DFT results

interstitial H near the interface of amorphous HfO2 on amorphous Al2O3, 4.6 Å into the amorphous Al2O3 from interface 2, bonded to 1 O at charge +1, bonded to 2 Al at charge -1
functional: HSE06
remark: one site in one model; shallow levels aren't counted
stable charge with the Fermi level at the VBM of amorphous HfO2: 1 e
stable charge with the Fermi level at the CBM of amorphous HfO2: -1 e